DFT results

Within LDA, MgAg2MnO4 (P2/m, no. 10) is found to have a largest on-site spin moment of 2.685 Bohr magnetons.